At the PBE level, Cs2MnFeS4 (#44) ((001) in-plane biaxial strain of -1%) (remark: not the ground state) shows a net magnetic moment μ of 0.54 μB per atom.
At the PBE level, MnCuZnAl (#99) shows a net magnetic moment μ of 0.60 μB per atom.